{"formula": "a single Cr adatom at a B step (with a triangular microfacet) of Ir(111)", "xc": "transition-state theory on r²SCAN+rVV10", "remark": "this method missed its lab check on barriers; the search for paths was incomplete; a saddle lies slightly off the traced path", "hopping rate per path for step descent at 25 °C [s⁻¹]": 150000, "hopping rate per path for step descent at 100 °C [s⁻¹]": 4.1e+06, "hopping rate per path for step descent at 250 °C [s⁻¹]": 1.8e+08, "hopping rate per path for step descent at 400 °C [s⁻¹]": 1.4e+09}